DFT results

hexagonal MoCa<sub>3</sub>N<sub>3</sub> (#176) / DFT-r2SCAN / K<sub>0</sub> 51 GPa
tetragonal Bi<sub>4</sub>Na<sub>9</sub>K<sub>2</sub>Rb (#123) / r2SCAN+rVV10, Reuss's bound at 300 K / Reuss bulk modulus at room temperature from dispersion-corrected r2SCAN 17.2 GPa
tetragonal AlInZnGeN<sub>4</sub> (#82), temperature: 600, bands: hse06, doping: 21 / r2SCAN's bands fitted to HSE06's (with spin-orbit coupling) / HSE06+SOC band gap of the bands used (negative for band overlap) 2.82 eV
orthorhombic CrF<sub>3</sub> (#63) / r2SCAN+U / enthalpy of formation -3.03 eV/atom; vs observed: CrF3 (R-3c): formation enthalpy -277 kcal/mol (298 K)